When gaseous NiH(dmamp) (name: (1-dimethylamino-2-methyl-2-propoxo)hydridonickel) is calculated with B2GP-PLYP-D3(BJ)//ωB97X-D3(BJ) (remark: not checked against measurements), the VIE is 8.67 eV, the vertical electron affinity is 1.04 eV and the EA_adiab is 1.35 eV.

When a C atom (in C2H6Al; bonded to 3 H and Al; one of 2 alike) of reacted AlMe3 (split into C2H6AlCl (with Cl from the slab, on Cl) and CH3 (on Si)) on chlorine-passivated Si0.5Ge0.5(100)-2×1 surface (one Cl on each dimer atom) (surface concentration Γ = 0.82 nm⁻²) is calculated with PBEsol ΔSCF on r2SCAN+rVV10 geometries (remark: not checked against measurements; one random arrangement of the alloy; other products may be lower), the C 1s XPS chemical shift vs. gas-phase Al(CH3)3 (its C bonded to 3 H and Al) is -1.01 eV.

When Ga-site Bi (Bi_{Ga}) in zinc-blende GaAs (F-43m) (charge +2, atom: As with 3 Ga at 2.48 Å and 1 Bi at 2.70 Å, 2.7 Å from the defect) is calculated with r2SCAN ΔSCF (remark: such values missed their lab check; one k-point can split like atoms by about 0.3 eV), the As 3d BE shift due to initial-state effects, relative to the perfect lattice is 1.06 eV.

When the dissociation of adsorbed NH3 into adsorbed NH2 and H on F-precovered Rh(111) (11.9 F atoms per nm²) (surface cell area 1.01 nm²) is calculated with r2SCAN+rVV10//rev-vdW-DF2 (remark: the same calculation in rev-vdW-DF2 missed its lab check on clean surfaces' barriers; any barrier to entering the layer is left out; the slab's lower magnetic state isn't used), the energy of the activated complex relative to the reactant in the gas phase is 0.09 eV.